## orthorhombic Pt₃Ni₃Cd₂ (Pmmm, No. 47)
DFT (PBEsol) results
net spin moment: 0.23 μB/atom

## Ni4Cu5 (I4/mmm)
EAM (force field) results
V/N: 11.4 A^3/atom

## tetragonal AlB₄N₅ (I4̄, No. 82), uniaxially strained by +3% along [001], zero transverse strain
DFT (r2SCAN) results
conduction-band effective mass: 0.41 mₑ

## trigonal Ti₂SnSe₆ (P3̄1m, No. 162), strained +3.6% in shear between [112̄0] and [11̄00]
r2SCAN+D3(BJ) results
average DOS within approximately ±0.2 eV of the Fermi level: 0.213 states/eV per atom
strain energy per atom: 3.166 meV atom⁻¹
shear stress: 1.207 GPa

## tetragonal SnGe₂SiSe₈ (P4̄, No. 81), under biaxial strain of +1% in the (100) plane
hybrid DFT (HSE06) results
computed minimum vertical band gap: 2.724 eV
strain energy per atom: 0.724 meV atom⁻¹
direction-averaged in-plane stress σip (positive for tension): 0.441 GPa

## monoclinic Co₂NiCu (P2₁/m, No. 11), +1.5% uniaxial strain parallel to [100]
PBEsol+DMFT results
largest screened d-shell local moment in the paramagnetic phase: 0.997 μ_B
largest instantaneous d-shell magnetic moment: 1.642 μ_B
quasiparticle mass enhancement: 2.470

## monoclinic C₆H₁₁Cl₃O₂ (P2₁/c, No. 14), 1 GPa
HSE06+D3 results
computed minimum vertical band gap: 7.475 eV

## tetragonal HfPdAg (I4mm, No. 107), +1% uniaxial strain parallel to [110]
vdW-DF2 results
average DOS within approximately ±0.2 eV of the Fermi level: 0.461 states/eV per atom
average electron speed at the Fermi level: 4.777 10⁵ m/s
strain energy per atom: 1.079 meV atom⁻¹
stress along the uniaxial loading direction (positive for tension): 1.735 GPa